Calculated properties

r²SCAN gives intermetallic GdScAl6 (Fm-3m, cubic) an average volume per atom of 18 A^3/atom.
HSEsol predicts that the cesium palladium selenide Cs2Pd2Se5 (Fmmm, orthorhombic) has an average volume per atom of 29 A^3/atom.
r2SCAN+U+rVV10 predicts that the potassium sodium manganese oxide KNaMn2O4 (Pmmn, orthorhombic) has an average volume per atom of 12 A^3/atom.
r²SCAN gives Cu2BiBS4 (I-42m, tetragonal) an average volume per atom of 18 A^3/atom.